When the reaction O-H* + Si2Cl6 → O-SiCl3* + SiHCl3 (first ligand exchange; SiCl3 = trichlorosilyl) on a-SiO₂ surface with an areal OH density of 4.1 × 10¹⁴ cm⁻² (periodic cell with a 1.45 nm² cross section) is calculated with rev-vdW-DF2//r2SCAN+rVV10 (remark: not checked against measurements; one patch of a glass that a learned potential made), the reactant adsorption energy (negative if bound) is -0.68 eV, the reaction energy after byproduct desorption, relative to the separated reactants is -1.24 eV, the overall reaction energy at the most favourable site found (isolated reactants → isolated products) is -1.38 eV, the reaction energy ΔE from non-interacting reactants to adsorbed products, desorption not included is -1.86 eV and the ΔE_des (gaseous product) is 0.63 eV.